First-principles data

Task: estimate the r2SCAN meta-GGA result for MgFeBi2O6 [R3].
Answer: D(E) averaged from about 0.4 eV below to about 0.4 eV above EF 0.228 states/eV per atom, spin polarization P close to the Fermi level 98.68 % and maximum local spin moment 3.348 Bohr magnetons

Task: estimate the AM05 result for sulfur substituting for boron in Zr₂B [R3̄m] (substituted fraction x = 1/8) (remark: doubtful: it includes the strain energy of another functional's geometry).
Answer: substitutional energy 2.0 eV

Q: What does DFT (PBEsol) give for YFeF₆ [C2/m]?
A: The length of lattice vector a is 5.288 Å, the lattice constant b is 8.444 Å, the lattice parameter c is 5.155 Å, the mass density is 3.822 g/cm^3, the ⟨dNN⟩ is 1.969 Å and the cell angle beta (conventional cell) is 102.4 deg.

Q: What does HSE06 hybrid DFT give for Cs₂SbOF₅(100) [I4mm] (slab thickness = 12.6 Å)?
A: The calculated band-gap energy is 5.0 eV.

Task: estimate the r2SCAN meta-GGA result for chlorine substituting for oxygen (5-fold site) in YVO₃ [Pnma] (substituted fraction x = 1/24).
Answer: length of lattice vector a 5.744 Å, lattice constant b 7.581 Å, lattice parameter c 5.309 Å, average distance from the impurity site to the 2 nearest atoms 2.305 Å and volume change per atom 2.985 %

Q: What does DFT (PBEsol) give for LaRhGe [I4₁md]?
A: The volume is 22 Å³ per atom.

Task: estimate the r2SCAN meta-GGA result for BaAuGe2 [Cmcm].
Answer: length of lattice vector a 4.810 Å, lattice constant b 18.36 Å, lattice parameter c 4.475 Å, mass density 8.062 g/cm^3, ⟨dNN⟩ 2.811 Å and minimum atomic pair distance r_min 2.603 Å

Task: estimate the HISS result for the (10-10) surface of ScAu5 [P-62m] (17.3 Å film).
Answer: D(E) averaged from about 0.2 eV below to about 0.2 eV above EF 0.364 states/eV per atom